Computed values

[HSE06] c-silicon, substitutional silver impurity, charge 0, spin 1/2, about Cs symmetry, nucleus: Si with 4 Si at 2.35 to 2.36 Å, 3.78 Å from the atom with the most spin, mean of 4 alike (remark: not the lowest state that a search found; not HSE06's ground state; may be spin-contaminated; sensitive to the k-mesh; rough, as it's sensitive to the k-mesh; the isotropic part lacks core polarization): principal ²⁹Si hyperfine value (smallest in size) = -15.8 MHz, principal ²⁹Si hyperfine value (middle in size) = -16.4 MHz, principal ²⁹Si hyperfine value (largest in size) = -29.5 MHz
[HSE06] 4H-SiC (P63mc), B on C's site next to interstitial H, 4H polytype, charge -1, spin 1/2, on the quasi-cubic site of C, about Cs symmetry, nucleus: Si with 1 H at 1.68 Å, 3 C at 1.87 to 1.90 Å and 1 B at 1.98 Å, 1.68 Å from the atom with the most spin (remark: this charge is never the stable one; the isotropic part lacks core polarization): principal ²⁹Si hyperfine value (smallest in size) = -40.0 MHz, principal ²⁹Si hyperfine value (middle in size) = -41.7 MHz, principal ²⁹Si hyperfine value (largest in size) = -55.6 MHz
[HSE06] beta-silicon nitride (P6₃/m), phosphorus incorporated on the silicon sublattice neighboring phosphorus incorporated on the silicon sublattice, charge +1, spin 1/2, about C1 symmetry, nucleus: Si with 4 N at 1.72 to 1.73 Å, 2.89 Å from the atom with the most spin (remark: this charge is never the stable one; the isotropic part lacks core polarization): principal ²⁹Si hyperfine value (smallest in size) = -68.5 MHz, principal ²⁹Si hyperfine value (middle in size) = -69.1 MHz, principal ²⁹Si hyperfine value (largest in size) = -83.7 MHz
[HSE06] alpha-quartz silicon dioxide (P3₂21), nitrogen incorporated on the oxygen sublattice neighboring an interstitial fluorine atom, charge -1, spin 1/2, about C1 symmetry, nucleus: Si with 3 O at 1.62 to 1.63 Å and 1 N at 1.69 Å, 1.69 Å from the atom with the most spin (remark: the isotropic part lacks core polarization): principal ²⁹Si hyperfine value (smallest in size) = 25.4 MHz, principal ²⁹Si hyperfine value (middle in size) = 33.5 MHz, principal ²⁹Si hyperfine value (largest in size) = 35.3 MHz